DFT results

aqueous Si–N bond cleavage in Si(NH2)3-NH2 (Si3N4 cluster model) by H2O with the assistance of HF, 3 additional explicit water molecules, 1 M etchant, associative mechanism; LC-ωPBE-D3(BJ)/SMD//B3LYP-D4 (remark: this method missed its lab check); Gibbs energy of the fourth intermediate relative to the separated reactants (adduct, 25 °C): -13.2 kJ/mol; Gibbs energy of the third transition state relative to the separated reactants (2 H transfers, 25 °C): -10.2 kJ/mol; Gibbs energy of the fifth intermediate relative to the separated reactants (adduct, 25 °C): -75.7 kJ/mol; Gibbs energy of the fourth transition state relative to the separated reactants (Si-N breaks, 25 °C): -29.2 kJ/mol; Gibbs energy of the product complex relative to the separated reactants (25 °C): -112.8 kJ/mol
reaction of Si(NH2)2F-NHSiH3 (SiN cluster model) with liquid water to break the Si-N bond, 2 additional explicit water molecules, pure water, associative mechanism; LC-ωPBE-D3(BJ)/SMD//B3LYP-D4 (remark: this method missed its lab check); Gibbs energy of the fourth intermediate relative to the separated reactants (adduct, 25 °C): 8.4 kJ/mol; Gibbs energy of the fifth transition state relative to the separated reactants (Si-N breaks, 25 °C): 33.9 kJ/mol; Gibbs energy of the product complex relative to the separated reactants (25 °C): -63.4 kJ/mol